DFT results

Calculations on orthorhombic Mg₂ZnSb₂ (Ibam, no. 72) with r²SCAN yield a vibrational free energy (50 K) of 23 meV/atom, a vibrational free energy (100 K) of 17 meV/atom, a vibrational free energy (200 K) of -8 meV/atom, a vibrational free energy (298 K) of -44 meV/atom, a vibrational free energy (600 K) of -200 meV/atom and a vibrational free energy (1000 K) of -466 meV/atom.
With r2SCAN+rVV10, we obtain for TcO3F (P21/c) a vibrational free energy (50 K) of 75 meV/atom, a vibrational free energy (100 K) of 73 meV/atom, a vibrational free energy (200 K) of 62 meV/atom, a vibrational free energy (298 K) of 44 meV/atom, a vibrational free energy (600 K) of -46 meV/atom and a vibrational free energy (1000 K) of -218 meV/atom.